First-principles data

r2SCAN+rVV10//rev-vdW-DF2 gives dissociation of Al(Me-amd)(C2H5)2* into Al(C2H5)2* and Me-amd* on Ni2Al3(10-11) with Al termination (Me-amd: N,N'-dimethylacetamidinate) (remark: this method puts whole depositions too far uphill) a Δ_rE for separately adsorbed species of -0.30 eV. optB88-vdW//rev-vdW-DF2 gives the reaction Ti(C6H6)* → Ti* + C6H6* on Si/Ti-terminated C54-TiSi2(131) (axes a < b < c) (remark: this method puts whole depositions too far uphill) a Δ_rE for separately adsorbed species of 0.93 eV. optB88-vdW//rev-vdW-DF2 predicts that *CH2CCH → *CHCCH + *H over Rh(100) (remark: not checked against measurements) has a Δ_rE for separately adsorbed species of 0.29 eV. optB88-vdW//rev-vdW-DF2 predicts that the reaction Hf(MeCp)(NH3)* → Hf(MeCp)(NH2)* + H* on Hf/N-terminated HfN(100) (remark: this method puts whole depositions too far uphill) has a Δ_rE for separately adsorbed species of -2.05 eV. r2SCAN+rVV10//rev-vdW-DF2 gives the reaction Al(CH3CH(CH2)CH3)2(dmap)* → Al(CH3CH(CH2)CH3)(dmap)* + CH3CH(CH2)CH3* on Al/Cu-terminated η2-CuAl(001) (axes b < c < a) (dmap: 1-dimethylamino-2-propoxide) (remark: this method puts whole depositions too far uphill) a Δ_rE for separately adsorbed species of -0.15 eV. r2SCAN+rVV10//rev-vdW-DF2 predicts that the elementary step CH2CO* → CH2* + CO* on RuAl(110) with mixed Al/Ru termination (remark: not checked against measurements; the slab's lower magnetic state isn't used) has a Δ_rE for separately adsorbed species of -0.67 eV. optB88-vdW//rev-vdW-DF2 gives AlF3* → AlF2* + F* on the Al-terminated D0₂₃ ZrAl3(110) surface (remark: this method puts whole depositions too far uphill) a Δ_rE for separately adsorbed species of 0.33 eV. rev-vdW-DF2//r2SCAN+rVV10 predicts that the etch step (*Si)2(*SiH)SiH + F2(g) → (*Si)2SiHF + *SiHF (F2 breaking the Si-Si dimer bond; biaxially strained by -2%) on Si(100)-(2×1), with one H on each dimer atom (1.14 nm² cell) (remark: not checked against measurements) has a ΔE_rxn (separated reactants → product, best site found) of -7.47 eV. optB88-vdW//rev-vdW-DF2 gives the splitting of Al(C2H5)2Cl* into Al(C2H5)Cl* and C2H5* on the NiAl(100) surface with aluminum as the outermost layer (remark: this method puts whole depositions too far uphill) a Δ_rE for separately adsorbed species of -0.55 eV. optB88-vdW//rev-vdW-DF2 gives the dissociation of surface-bound SiI2N(C(CH3)(NCH3))(CH3) into surface-bound N,N'-dimethylacetamidinate (Me-amd) and SiI2 on Ni/Si-terminated NiSi(010) (axes b < a < c) (Me-amd: N,N'-dimethylacetamidinate) (remark: not checked against measurements) a Δ_rE for separately adsorbed species of -0.79 eV. r2SCAN on r2SCAN+rVV10 geometries gives the reaction Zr-O + H2S → Zr-SH + H-O of one molecule with one Zr-O bond in amorphous ZrO2 (mean over 3 typical bonds) (remark: the same calculation in r2SCAN+rVV10 missed its lab check on reaction energies; a learned potential made the glass; the search is unsure in glasses with a metal; many such bonds gave no path; at some sites the attacked bond doesn't fully break) a reaction energy relative to the gas-phase molecule and the pristine glass (negative = exothermic) of 1.77 eV. rev-vdW-DF2 predicts that the reaction Pt(CH3)3(Cp)* + O* → Pt(cyclo[CCHCHCHCH])(CH3)3* + OH* on Pt(111) (remark: this method puts whole depositions too far uphill; an adsorbate's ring lies on the surface, and has nearly left its metal; a pose with a barely broken bond is lower) has a Δ_rE for separately adsorbed species of -1.59 eV.